First-principles data

According to SG4, a Se substitutional on P (site 2 of 3) in In3Ga4P3As4 [Cm, no. 8] (sublattice concentration 1/9) (remark: doubtful) has a ΔE_sub of 0.0 eV.

According to AM05, an Al substitutional on Ge (site 12 of 12) in SnGe12Si3 [Pm, no. 6] (sublattice concentration 1/24) (remark: doubtful: it includes the strain energy of another functional's geometry) has a ΔE_sub of 0.5 eV.